Calculated properties

With PBEsol ΔSCF on r2SCAN geometries, we obtain for hafnium replacing aluminum in wurtzite aluminum nitride (space group P6₃mc) (charge +1, atom: Al with 4 N at 1.88 to 1.96 Å, 4.9 Å from the defect) (remark: such values missed their lab check, which had only other elements) an Al 2p BE shift vs. pristine crystal of 0.56 eV.